Simulation summary

formula & case & method & remark & solution energy (taking up wurtzite BeO and giving off monoclinic ZrO2) [eV per Be] & change on doping in the vacuum-level step (face near the dopants minus far face) [eV] \\
\hline
a free-standing (101) film of 6 cation layers cut from tetragonal (P42/nmc) ZrO2 & indexed on a 3.6 × 3.6 × 5.2 Å cell, bare, doped with 1 Be for Zr and 1 O vacancy per 45 Å² cell, dopants in the outermost cation layer & r2SCAN+rVV10 & not checked against measurements & 1.173 & -0.09 \\